C4H5N3S in P-1 by r2SCAN+rVV10 → ΔE_f -0.01 eV per atom
BiRuSe in P2_1/c by r²SCAN → ΔE_f -0.30 eV per atom
TaV3Ga2 in C2/m by r²SCAN → ΔE_f -0.18 eV per atom
Na3Mn3GeO8 in C2/m by r2SCAN+U → ΔE_f -2.02 eV per atom
Ta5Nb4 in Fmmm by r²SCAN → ΔE_f 0.00 eV per atom
Zr2MnRh in Fm-3m by r²SCAN → ΔE_f -0.37 eV per atom
Cs3Nd2ErSe6 in C2/m by r2SCAN+rVV10 → ΔE_f -2.03 eV per atom
cubic perovskite cesium magnesium fluoride by r²SCAN → ΔE_f -3.46 eV per atom